Computed values

At the r2SCAN shifted to the HSE06 gap + spin-orbit coupling level, lisiguangite (BiCuPtS3) shows a refractive index at long wavelengths of 3.99, an electronic permittivity of 15.9, a refractive index at 589 nm of 4.29, a birefringence at long wavelengths of 0.298, a birefringence at 589 nm of 0.330 and an onset of direct absorption at 1 per μm of 1.14 eV.
According to r2SCAN shifted to the HSE06 gap, monoclinic CaAcAl3O7 (space group P21) has a refractive index at long wavelengths of 1.72, an electronic permittivity of 2.96, a refractive index at 589 nm of 1.74, a birefringence at long wavelengths of 0.004, a birefringence at 589 nm of 0.005 and a Abbe number of 57.
At the r2SCAN shifted to the HSE06 gap level, monoclinic Ca2N2I (space group C2/c) shows a refractive index at long wavelengths of 2.73, an electronic permittivity of 7.45, a birefringence at long wavelengths of 1.068, a birefringence at 589 nm of 0.294, an onset of direct absorption at 1 per μm of 1.22 eV and a theoretical onset above band gap of 0.18 eV.
According to r2SCAN+rVV10 shifted to the HSE06 gap, Ti2TeS6 (space group C2/m) has a refractive index at long wavelengths of 3.82, an electronic permittivity of 14.6, a refractive index at 589 nm of 2.48, a birefringence at long wavelengths of 1.557, a birefringence at 589 nm of 1.131 and an onset of direct absorption at 1 per μm of 1.02 eV.
At the r2SCAN+rVV10 shifted to the HSE06 gap level, C15H12N2O2S (space group P21) shows a refractive index at long wavelengths of 1.85, an electronic permittivity of 3.43, a refractive index at 589 nm of 1.92, a birefringence at long wavelengths of 0.283, a birefringence at 589 nm of 0.337 and a Abbe number of 16.
At the r2SCAN+rVV10 shifted to the HSE06 gap level, triclinic C11H8IN3O (space group P-1) shows a refractive index at long wavelengths of 1.92, an electronic permittivity of 3.67, a refractive index at 589 nm of 2.00, a birefringence at long wavelengths of 0.600, a birefringence at 589 nm of 0.731 and a Abbe number of 11.
According to r2SCAN+rVV10 shifted to the HSE06 gap, triclinic C16H13N3S (space group P-1) has a refractive index at long wavelengths of 1.91, an electronic permittivity of 3.64, a refractive index at 589 nm of 2.01, a birefringence at long wavelengths of 0.474, a birefringence at 589 nm of 0.614 and a Abbe number of 8.9.
According to r2SCAN shifted to the HSE06 gap, trigonal Tl4As2O7 (space group P-3m1) has a refractive index at long wavelengths of 2.13, an electronic permittivity of 4.52, a refractive index at 589 nm of 2.21, a birefringence at long wavelengths of 0.010, a birefringence at 589 nm of 0.011 and a Abbe number of 18.
At the r2SCAN shifted to the HSE06 gap level, tetragonal Pd2MoO6 (space group P42/mnm) shows a refractive index at long wavelengths of 4.95, an electronic permittivity of 24.5, a refractive index at 589 nm of 1.50, a birefringence at long wavelengths of 0.204, a birefringence at 589 nm of 0.332 and an onset of direct absorption at 1 per μm of 1.12 eV.
At the r2SCAN+rVV10 shifted to the HSE06 gap level, monoclinic RbTlS3 (space group P21) shows a refractive index at long wavelengths of 2.35, an electronic permittivity of 5.52, a refractive index at 589 nm of 2.85, a birefringence at long wavelengths of 0.269, a birefringence at 589 nm of 0.523 and an onset of direct absorption at 1 per μm of 1.94 eV.
According to r2SCAN+rVV10 shifted to the HSE06 gap, K4AuBr3 (space group Cmmm) has a refractive index at long wavelengths of 1.77, an electronic permittivity of 3.13, a refractive index at 589 nm of 1.83, a birefringence at long wavelengths of 0.016, a birefringence at 589 nm of 0.030 and a Abbe number of 16.
According to r2SCAN shifted to the HSE06 gap, orthorhombic KSiF5 (space group Imm2) has a refractive index at long wavelengths of 1.31, an electronic permittivity of 1.71, a refractive index at 589 nm of 1.31, a birefringence at long wavelengths of 0.002, a birefringence at 589 nm of 0.002 and a Abbe number of 130.
At the r2SCAN shifted to the HSE06 gap level, triclinic NaSrP3O9 (space group P-1) shows a refractive index at long wavelengths of 1.57, an electronic permittivity of 2.47, a refractive index at 589 nm of 1.58, a birefringence at long wavelengths of 0.026, a birefringence at 589 nm of 0.027 and a Abbe number of 84.
At the r2SCAN+rVV10 shifted to the HSE06 gap level, CoSeCl (space group P21/m) shows a refractive index at long wavelengths of 2.77, an electronic permittivity of 7.67, a refractive index at 589 nm of 3.10, a birefringence at long wavelengths of 0.435, a birefringence at 589 nm of 0.555 and an onset of direct absorption at 1 per μm of 2.67 eV.
According to r2SCAN shifted to the HSE06 gap, monoclinic RbTl(CO3)2 (space group C2/c) has a refractive index at long wavelengths of 1.76, an electronic permittivity of 3.10, a refractive index at 589 nm of 1.80, a birefringence at long wavelengths of 0.149, a birefringence at 589 nm of 0.163 and a Abbe number of 22.
At the r2SCAN+U shifted to the HSE06 gap level, monoclinic RbTl2MoF6 (space group P21/c) shows a refractive index at long wavelengths of 1.73, an electronic permittivity of 2.98, a refractive index at 589 nm of 1.76, a birefringence at long wavelengths of 0.020, a birefringence at 589 nm of 0.022 and a Abbe number of 27.